Calculated properties

* gas-phase ion-pair formation e⁻ + Ni(MeCp)F → Ni(MeCp)⁺ + F⁻ + e⁻: CCSD(T)//ωB97X-D3(BJ) (remark: not checked against measurements; a ground state's spin is unsure) thermodynamic energy threshold E<sub>thr</sub> at 0 K 8.68 eV